Calculated properties

hydroxylated m-HfO₂(1̄11) surface (OH coverage: 2.3 nm⁻² terminal, 2.3 nm⁻² bridging), band of the C-C stretch of CH3 bonded to C (2 modes per cell) at the reacting site after the step O-H* + GaEt3 → O-GaEt2* + C2H6, 1.3 nm² cell by r²SCAN+rVV10 (remark: such values missed their lab check in r2SCAN+rVV10; the product may have lower forms) → intensity-weighted centroid of the harmonic frequencies 1023 cm⁻¹, harmonic freq. (deuterated, H → D) 884 cm⁻¹
(101)-oriented alpha-cristobalite SiO₂ with 4.9 Q3 Si-OH surface sites per nm², band of the O-H stretch of weakly hydrogen-bonded OH bonded to Si (the 3rd highest in wavenumber of 3 such; one mode per cell) at the reacting site after the step Zr-O-H* + HfCl4 → Zr-O-HfCl3* + HCl (earlier: ZrCl4 binds at O-H and loses Cl as HCl, then H2O replaces the grafted group's Cl with OH, releasing HCl (three times)), 1.6 nm² cell by r²SCAN+rVV10 (remark: such values missed their lab check in r2SCAN+rVV10; the product may have lower forms) → harmonic vibrational frequency 3636 cm⁻¹, harmonic freq. (deuterated, H → D) 2648 cm⁻¹
Si(001)-(2×1) slab with the remaining surface sites passivated by hydrogen, band of the rock of SiH3 bonded to Si (mixed with the motion of the slab's own bonds; Si-Cl stretch of Cl bonded to Si; 2 modes per cell) at the reacting site after the step SiH3Cl(g) → SiH3* + Cl* (at the two atoms of one dimer (bare Si and bare Si)), 2.4 nm² cell by r²SCAN+rVV10 (remark: the product may have lower forms) → intensity-weighted centroid of the harmonic frequencies 529 cm⁻¹, harmonic freq. (deuterated, H → D) 467 cm⁻¹
bare Ru(0001), band of the antisymmetric stretch of H bonded to B and Ru (mixed with the symmetric stretch of H bonded to B and Ru; the lower in wavenumber of 2 such; one mode per cell) at the reacting site after the step BH3 → BH2* + H*, 1.0 nm² cell by PBEsol (remark: such values missed their lab check in r2SCAN+rVV10; the product may have lower forms) → harmonic vibrational frequency 898 cm⁻¹